Computed values

orthorhombic ZrCrSi4C6 (Pmm2), -3% [001] uniaxial strain
functional: r²SCAN
volume: 11.3 Å³/atom

tetragonal Fe2CoGe (iron cobalt germanide) (P4/mmm)
functional: r²SCAN
remark: doubtful
volume: 12.2 Å³/atom

rhombohedral MgVN2 (magnesium vanadium nitride) (R-3m), AFM, alternating (10-11) planes
functional: GGA-PBEsol
volume: 9.0 Å³/atom

PbSi7C3Ge5 (R3m), at 12 GPa
functional: PET-MAD-S 1.6 (machine-learned potential)
volume: 16.3 Å³/atom

C18H14O2Se2 (P-1), +3% biaxial strain in the (001) plane
functional: r2SCAN+D3(BJ)
volume: 10.9 Å³/atom

NbWS5 (P21/m)
functional: r2SCAN+rVV10
volume: 19.2 Å³/atom

tetragonal Mg-Pd-Ga compound MgPd6Ga (P4/mmm)
functional: HSE
volume: 15.0 Å³/atom

monoclinic TaW3C2N2 (Cm), -0.8% [001] uniaxial strain
functional: GGA-PBEsol
volume: 10.3 Å³/atom

tetragonal Al-Nb-Mo compound AlNb2Mo (P4/mmm)
functional: r²SCAN
volume: 16.8 Å³/atom

cubic SrNbS3 (strontium niobium sulfide) (Pm-3m)
functional: GGA-PBEsol
volume: 22.0 Å³/atom

orthorhombic YLuSi2 (yttrium lutetium silicide) (Amm2)
functional: GGA-PBEsol
volume: 20.2 Å³/atom

hexagonal TiW2AlC2 (titanium tungsten aluminum carbide) (P63/mmc)
functional: GGA-PBEsol
volume: 11.9 Å³/atom

tetragonal Cu-Pb compound Cu7Pb (I4/mmm)
functional: MACE-MPA-0 (machine-learned potential)
volume: 13.7 Å³/atom

tetragonal Co-Ag-Au-In compound CoAg2AuIn2 (P-4m2)
functional: HSE
volume: 18.7 Å³/atom

orthorhombic Ag-Cu-Au-Sn compound AgCuAu2Sn2 (Immm), -2% [100] uniaxial strain
functional: r²SCAN
volume: 19.2 Å³/atom

rhombohedral C5N4 (R3c), at a pressure of 3 GPa
functional: r2SCAN+D3(BJ)
volume: 11.9 Å³/atom